Compound, System, Functional, Remark, "Electronic energy change of the reaction, ΔE [eV]", "Reaction free energy ΔG(T = 200 °C, pi = 1 bar for each gas) [eV]", "Reaction free energy ΔG(T = 300 °C, pi = 1 bar for each gas) [eV]", "Reaction free energy ΔG(T = 400 °C, pi = 1 bar for each gas) [eV]"
reaction Co(acac)3(g) + SiH3CH3(g) → CoSi(s) + 13/5 CH2CCHCCH(g) + 3 CO2(g) + 83/10 H2(g), acac: acetylacetonate, optB88-vdW//rev-vdW-DF2, "this method missed its lab check, putting depositions too far uphill", 12.92, 2.92, 1.22, -0.49